Calculated properties

We ran GGA-PBEsol on the BaAuIn₂Ge (100) surface (I4mm) (7.0 Å film) and found that its surface energy is 0.72 J/m². We ran r²SCAN+SOC on Cd at the In position (CdIn) (4-fold site) in Au₂CuIn₂Sn (P4̄m2) (1 in 8) and found that its density of states within about 0.4 eV of the Fermi level is 0.360 states/eV per atom. When B substituting for Al in Zr5AlSn3 (P63/mcm) (1 in 4) is calculated with MACE-MPA-0 (machine-learned potential), the substitution energy is -0.21 eV. We ran vdW-DF3-opt1 on a neutral missing Sr atom (VSr) in SrBiAs (Cmcm) (30-atom cell, from the pure elements) (remark: doubtful: it includes the strain energy of another functional's geometry) and found that its formation energy is 3.53 eV. When the (110) surface of LaYAgCu (P4mm) (10.0 Å film) is calculated with BEEF-vdW, the work function is 3.16 eV. When Ti₇C₃N₄ (R3̄m) is calculated with v2-sregTM, the density of states within about 0.4 eV of the Fermi level is 0.328 states/eV per atom. We ran HSE06 on Ti₃MoC₄ (R3̄m) and found that its calculated band gap is 0.00 eV. We ran r²SCAN on the (100) surface of ZrMnPt2 (I4/mmm) (10.0 Å film) and found that its calculated band gap is 0.00 eV. We ran GGA-PBEsol on Ge substituting for Si in ZrCoSi (Pnma) (25% Ge) and found that its density of states within about 0.4 eV of the Fermi level is 0.712 states/eV per atom. We ran vdW-DF-cx on Ge at the In position (GeIn) (site 1 of 2) in ordered In₀.₂₅Ga₀.₃₇₅Al₀.₃₇₅P (Pm) (1 in 4) (remark: doubtful: it includes the strain energy of another functional's geometry) and found that its substitution energy is 0.99 eV. We ran vdW-DF3-opt2 on Ta at the Zr position (TaZr) in SrZrGeO₅ (C2/c) (1 in 4) and found that its substitution energy is 2.58 eV. We ran HSE06 on the LaNi₂Al₅ (010) surface (Immm) (10.5 Å film) and found that its calculated band gap is 0.00 eV. We ran SCAN+rVV10 on C at the N position (CN) in bis(hydrazine)manganese(II) chloride (C2/m) (1 in 12) and found that its net spin moment of the cell is 14 μB and its largest spin moment on one atom is 4.529 μB. We ran GGA-PBEsol on neutral Co on the Ni site (CoNi) in Co₂PtNiAl₄ (R3̄m) (32-atom cell) and found that its density of states within about 0.4 eV of the Fermi level is 0.506 states/eV per atom, its spin polarisation near the Fermi level is -7.03 %, its net spin moment of the cell is 5.343 μB and its largest spin moment on one atom is 0.671 μB. We ran PET-OMat-S (machine-learned potential) on Cd at the Ti position (CdTi) in Ti₃InN (R3̄m) (1 in 21) and found that its substitution energy is 2.55 eV. When the Ti₃Mo₂ (0001) surface (R3̄m) (9.1 Å film) is calculated with WC, the work function is 3.20 eV. When As at the S position (AsS) in ordered CdS₀.₂₅Se₀.₇₅ (Pmm2) (1 in 4) is calculated with GGA-PBEsol, the substitution energy is 2.16 eV. When a sheet of ZrS2I2 is calculated with HSE06, the lattice constant a is 7.365 Å, the lattice constant b is 12.42 Å and the height between the outermost atoms is 3.954 Å. When the Cs₂AgCl (001) surface (Cmcm) (9.8 Å film) is calculated with r²SCAN, the surface energy is 0.19 J/m². We ran GGA-PBEsol on Zn substituting for In in Au3Ag7In2 (P2/m) (1 in 4) and found that its density of states within about 0.4 eV of the Fermi level is 0.307 states/eV per atom. When the (100) surface of SrLaNiO4 (I4mm) (5.7 Å film) is calculated with r²SCAN, the surface energy is 1.42 J/m². We ran r²SCAN on Pb at the As position (PbAs) (site 2 of 2) in a sheet of As₂S₂Se (1 in 8) and found that its lattice constant a is 9.560 Å, its lattice constant b is 11.94 Å, its height between the outermost atoms is 3.587 Å, its mean distance from the doped site to its 3 nearest neighbours is 2.737 Å and its change in area per atom is 0.983 %. When Pt₃B₂ (R3̄c) is calculated with GGA-PBEsol, the volume is 12.1 Å³ per atom. We ran r²SCAN+D3(BJ)-ATM on the strontium monofluorophosphate (001) surface (P2₁/c) (3.4 Å film) and found that its surface energy is 0.45 J/m².